Simulation summary

r2SCAN+rVV10 gives monolayer HfS2 on a polar monolayer of CuInP2Se6 (√3×√3 on 1×1 cells, rotated by 30°, the polar layer strained to fit) (remark: not checked against measurements) an isotropic in-plane strain imposed on the CuInP2Se6 layer of -2.08 %, an absolute value of the vacuum potential step across an isolated CuInP2Se6 layer held at this lattice of 0.374 V and an isotropic in-plane strain imposed on the HfS2 layer of 0.00 %.